r2SCAN+rVV10 gives an isolated Mg adatom on Cu(100) (unreacted with the surface) (remark: this method missed its lab check) a binding energy relative to the free atom (positive = bound) of 2.04 eV.
rev-vdW-DF2 predicts that a lone Mn ad-atom directly on MgO(100), with no layer in between (unreacted with the surface) (remark: the same calculation in r2SCAN+rVV10 missed its lab check) has a binding energy relative to the free atom (positive = bound) of 0.86 eV.